DFT results

| Compound | Space group | System | Method | Remark | Result |
|---|---|---|---|---|---|
| CrOBr | - | 2D sheet | HSE06 hybrid DFT | - | electron affinity 3.9 eV |
| In2AlSb3 | Imm2 | - | PBE+D3 | - | calculated band gap 0.3 eV |
| ordered Ge$_{0.5}$Sn$_{0.5}$Se$_{2}$ | P$\bar{3}$m1 | - | DFT-LDA | doubtful: it includes the strain energy of another functional's geometry | formation energy -0.2 eV per atom |
| ordered HgS$_{0.5}$Se$_{0.5}$ | Cm | under biaxial strain of +0.8% in the (010) plane | Stillinger-Weber (force field) | - | volume 27 Å³ per atom |
| ordered WS$_{0.5}$Se$_{1.5}$ | P3m1 | - | HSE06@PBE | - | calculated band gap 1.2 eV |
| Sb$_{2}$STe$_{2}$ | R3m | 6 GPa | PET-OMat-S+D3(BJ) (machine-learned potential) | - | lowest optical phonon at the zone centre (negative if imaginary) 70.09 cm⁻¹ |
| GeBi$_{2}$STe$_{3}$ | - | 2D sheet, uniaxial strain of +4.5% in the sheet plane, transverse to the shortest primitive vector | GGA-PBE | doubtful | ionization potential 5.3 eV |
| Tl$_{3}$AsSe$_{2}$S | Cm | - | r2SCAN meta-GGA | - | volume 29 Å³ per atom |
| GaSn | Pm-3m | - | GGA-PBE | - | formation energy 0.1 eV per atom |
| Hf2Rh | I4/mcm | +2% biaxial strain in the (100) plane | PET-OMAD-S (machine-learned potential) | - | volume 19 Å³ per atom |
| weberite-type TaY$_{3}$O$_{7}$ | C222$_{1}$ | - | GGA-PBEsol | - | calculated smallest direct gap 3.754 eV |
| Pb$_{2}$SbVO$_{6}$ | Amm2 | fixed Pb$_{2}$SbNbO$_{6}$ cell | GGA-PBEsol | doubtful: the gap is so narrow that the bands may be crossed or inverted | calculated band gap 0.1 eV |